Computed values

According to r2SCAN, Y4GaAl12 in Im-3m has an electrons per atom (filled shells, Al 3p) of 2.1 and a band centre from the Fermi level (filled shells, Al 3p) of -3.50 eV. At the r2SCAN level, Fe2Ga in Pnma shows an electrons per atom (filled shells, Fe 3d) of 6.8, a band centre from the Fermi level (filled shells, Fe 3d) of -2.77 eV, an electrons per atom (filled shells, Ga 4s) of 1.2, a band centre from the Fermi level (filled shells, Ga 4s) of -7.59 eV, an electrons per atom (filled shells, Ga 4p) of 2.7 and a band centre from the Fermi level (filled shells, Ga 4p) of -4.08 eV.